DFT results

formula & space group & system & theory & calculated E_gap [eV] & lab value \\
\hline
ordered SnS0.5Se0.5(100) surface & No. 31 & 8.2 Å film & HSE06 & 1.49 & - \\
MoSTe3W & No. 8 & - & LDA & 0.56 & - \\
Hf5N5OS & No. 8 & - & SCAN & 0.00 & - \\
CN2Ti2Zr & No. 107 & - & r²SCAN & 0.00 & - \\
In2PtSr(001) surface & No. 63 & 7.9 Å film & PBEsol & 0.00 & - \\
Al4As2PSb(11-20) surface & No. 160 & 8.1 Å film & r²SCAN & 1.15 & - \\
rock-salt zinc monoxide(001) surface & No. 225 & 6.5 Å film & HSE06@PBE & 2.32 & bulk ZnO (hexagonal): band gap 3.3 eV (298 K, direct, approximate) \\
L10 FeNi(101) surface & - & 8.2 Å film & r2SCAN+rVV10 & 0.00 & - \\